Calculated properties

hybrid DFT (HSE06) predicts that Al-for-Ti substitution in the TiN(111)/a-HfO2/TiN(111) stack (excess O: 5.2 nm⁻²) (in the electrode's outer plane at interface 1, at a site bonded to 3 N + 3 O, 8.6×10¹³ per cm²) (remark: one site in one model; run without spin; a hybrid's energy for a metal is a doubtful reference; not checked against measurements) has a ΔH_f at the electrode Fermi level vs. fcc Al and hcp Ti of 1.24 eV.